Computed values

When C11H13FN2O5 (P-1) is calculated with r²SCAN+rVV10, the distance between the nearest hydrogen and oxygen atoms is 0.98 Å, the distance between the nearest hydrogen and nitrogen atoms is 1.04 Å, the distance between the nearest carbon and hydrogen atoms is 1.08 Å, the distance between the nearest carbon and oxygen atoms is 1.22 Å, the closest C–C contact distance is 1.35 Å and the distance between the nearest carbon and fluorine atoms is 1.37 Å. When PdCuZn$_6$ intermetallic (C2/m) is calculated with r2SCAN, the palladium 4d density of states at the Fermi energy per eV per palladium atom is 0.13, the copper 3d density of states at the Fermi energy per eV per copper atom is 0.062 and the zinc 3d density of states at the Fermi energy per eV per zinc atom is 0.005. When gallium tin telluride (GaSn$_4$Te$_5$) (Immm) is calculated with r²SCAN+rVV10, the computed E$_g$ (with SOC) is 0.00 eV. When YPtZn intermetallic (Pnma) is calculated with r2SCAN, the distance between the nearest platinum and zinc atoms is 2.64 Å and the distance between the nearest yttrium and platinum atoms is 2.90 Å. When BaSrPt2Sn4 (Amm2) is calculated with r2SCAN, the unsigned quadrupole coupling constant (QCC) of Sr is 31.9 MHz and the highest Sr NQR frequency is 4.88 MHz. We ran r2SCAN on copper mercury fluoride (CuHg$_2$F$_8$) (C2/m) and found that its DOS(E$_F$) is 0.19 per eV per atom. We ran r²SCAN shifted to the HSE06 gap on AcUN3 (Pm-3m) and found that its RI (long-wavelength limit) is 3.04, its ion-clamped dielectric constant is 9.23, its 589 nm refractive index is 3.49, its energy at which direct absorption first reaches 1 per micrometre is 2.40 eV, its computed excess of the optical onset over the energy gap is 0.29 eV and its energy at which direct absorption first reaches 10 per micrometre is 2.56 eV. We ran r2SCAN on Pm2NpN4 (Pbam) and found that its m$_e$* is 1.30 m_e. We ran r²SCAN+rVV10 on RbNdSe2 (R-3m) and found that its mean Bader basin volume V$_{Bader}$ of Rb is 28.6 Å3, its mean Bader basin volume V$_{Bader}$ of Nd is 20.2 Å3 and its mean Bader basin volume V$_{Bader}$ of Se is 40.0 Å3. When Pb$_3$BrCl$_5$ (C2/m) is calculated with r²SCAN+rVV10, the occupied Cl 3p band centre relative to the VBM is -2.03 eV. When Lu$_2$Cu(SO$_4$)$_2$(TeO$_3$)$_2$ (P$\bar{1}$) is calculated with r2SCAN, the formation energy is -1.96 eV per atom. When C11H16Cl3N3OV (P21) is calculated with HSE06, the computed direct gap E$_g$^dir is 4.17 eV. When MgCrP2O7 (P21/c) is calculated with r²SCAN+U, the largest on-site spin moment (sphere-integrated) is 3.13 μ_B and the relative energy of the lowest-lying non-altermagnetic spin structure (lowest altermagnet taken as zero) is -1.3 meV per magnetic atom. When CaMgSn intermetallic (P2$_1$/m) is calculated with r2SCAN, the electron effective mass along the b axis is 0.087 m_e, the electron effective mass at 21° from [10$\bar{1}$] is 0.89 m_e and the electron effective mass at 8° from [101] is 1.0 m_e. When calcium cerium thorium arsenide (Ca$_3$Ce$_2$ThAs$_6$) (C2/m) is calculated with r²SCAN+rVV10 shifted to the HSE06 gap, the computed excess of the optical onset over the energy gap is 0.36 eV, the energy at which direct absorption first reaches 10 per micrometre is 1.48 eV, the coefficient of direct absorption for 589 nm light is 48 per μm and the photovoltaic efficiency limit of a 0.5 μm film from direct optical transitions is 21.8 %. When barium calcium fluoride (BaCaF$_5$) (Pmmm) is calculated with r2SCAN, the principal EFG component V$_{zz}$ at the Ca site is 1.28 ×10²¹ V/m², the (V$_{xx}$ − V$_{yy}$)/V$_{zz}$ at the Ca site is 0.30, the unsigned quadrupole coupling constant (QCC) of Ca is 1.26 MHz and the highest Ca NQR frequency is 0.268 MHz. We ran r2SCAN on La3Ru8B6 (Fmmm) and found that its ω$_p$ is 2.87 eV, its square root of the mean-square Fermi velocity is 2.55 ×10⁵ m/s, its electrical resistivity times electron MFP is 16.4 ×10⁻¹⁶ Ω m², its minimum plasma frequency is 2.55 eV, its largest principal value of ω$_p$ is 3.30 eV and its product of resistivity and electron mean free path along the most favourable axis is 12.0 ×10⁻¹⁶ Ω m². When barium strontium niobium oxide (BaSr$_3$Nb$_4$O$_{12}$) (P4/mmm) is calculated with r2SCAN, the hyperbolic window width is 0.00 eV and the mean imaginary dielectric constant ε₂ due to interband transitions at wavelengths of 800 to 2500 nm is 0.27. When strontium silver selenide (SrAg$_2$Se$_2$) (R$\bar{3}$m) is calculated with r2SCAN, the principal EFG component V$_{zz}$ at the Se site is -5.23 ×10²¹ V/m² and the (V$_{xx}$ − V$_{yy}$)/V$_{zz}$ at the Se site is 0.00. When AuRu(PO$_4$)$_2$ (P$\bar{1}$) is calculated with r2SCAN, the ⟨q$_{Bader}$⟩(Au) is 1.04 e, the ⟨q$_{Bader}$⟩(Ru) is 2.07 e, the ⟨q$_{Bader}$⟩(P) is 3.87 e and the ⟨q$_{Bader}$⟩(O) is -1.36 e. When rhodium ruthenium oxide (Rh$_2$RuO$_6$) (P4$_2$/mnm) is calculated with r2SCAN, the bulk modulus K is 266 GPa. When rubidium cerium scandium telluride (Rb$_3$Ce$_2$ScTe$_6$) (C2/m) is calculated with r²SCAN+rVV10, the magnitude of the Ce spin magnetic moment with spin-orbit coupling is 1.04 μ_B. When indium antimonide (In$_2$Sb$_3$) (R$\bar{3}$m) is calculated with r²SCAN+rVV10, the volume is 28.7 A^3/atom. We ran HSE06 on BaTiO3 (C2/c) and found that its computed E$_g$ is 4.86 eV. In experiments on BaTiO3 (tetragonal, P4mm), the band gap is 3.2 eV.